formula & space group & theory & mean Bader basin volume (Cs) [Å³] & mean Bader basin volume (Mn) [Å³] & mean Bader basin volume (Np) [Å³] & mean Bader basin volume (Se) [Å³] \\
\hline
Cs2MnNp2Se6 & C2/m & r2SCAN+rVV10 & 38.3 & 13.4 & 20.2 & 36.5 \\